Simulation summary

| crystal | symmetry | case | method | calculated VBM–CBM gap [eV] |
|---|---|---|---|---|
| CsGeI2Br | Pmmm | +0.8% biaxial strain in the (001) plane | LDA (VWN) | 1.35 |